tetragonal AgSmSb2 (P4/nmm) by r2SCAN → volume per atom 25.3 Å^3/atom
triclinic Fe2CoNiSe8 (P-1) by r²SCAN+rVV10 → volume per atom 16.6 Å^3/atom
tetragonal Fe2LuGe2 (I4/mmm) by r2SCAN → volume per atom 16.1 Å^3/atom
monoclinic AuAgK2Cl6 (C2/m) by r²SCAN+rVV10 → volume per atom 26.6 Å^3/atom